Calculations on RbFeAs2O7 (space group P-1, No. 2) with r²SCAN+U yield a distance to the next valence band of its spin of 0.00 eV.